Calculated properties

| crystal | system | theory | mag. moment on the SiH (atomic spheres, 74.5 fs) [μB] |
|---|---|---|---|
| Si₀.₅Ge₀.₅(100)-(2×1) with one H on each dimer atom, then O added at 0.8 per nm² | recoil ejection of SiH from the surface, kick along the outward normal to the group SiH as a whole, which has 1 Si-Si, 1 Si-Ge and 1 Si-O bonds to the surface and whose Si lies 1.38 Å below the highest atom, 1.22 nm² cell at 0 K, one trajectory after a recoil of 11.85 eV | r²SCAN molecular dynamics | 0.24 |